{"compound": "Mg8Cd3BeS12", "space_group": "P1", "method": "r2SCANh", "E_f [eV/atom]": -1.41}
{"compound": "SiO2", "space_group": "Pm-3m", "system": "Se on Si's site", "method": "r2SCAN, against HSE06's band edges", "donor ionisation energy (EC − ED) [eV]": 6.31, "acceptor ionization energy [eV]": 5.93, "depth of the defect's deepest level from the nearer band edge [eV]": 1.44}